Within hybrid DFT (HSE06), Ag4SBr2 in P21/m is found to have a calculated band gap of 1.59 eV.
TlMn3I8 in R-3m, rhombohedral was studied in hybrid DFT (HSE06), where its calculated band gap equals 0.00 eV.
Within GW (G₀W₀@r2SCAN), ZnS2O6F2 in P-3 is found to have a calculated band gap of 9.32 eV.
Within hybrid DFT (HSE06), NaCa2IO6 in P21/c is found to have a calculated band gap of 4.89 eV.
Within DFT (r2SCAN), Sc3Rh4Bi in R-3m, rhombohedral is found to have a calculated band gap of 0.00 eV.
Ni5PdPt6 in Cmmm was studied in hybrid DFT (HSE06), where its calculated band gap equals 0.00 eV.
Within DFT (r2SCAN), Sr2FeRh2 in C2/c, monoclinic is found to have a calculated band gap of 0.00 eV.
ZrTa2Se6 in C2/m, monoclinic was studied in r2SCAN+rVV10, where its calculated band gap equals 0.00 eV.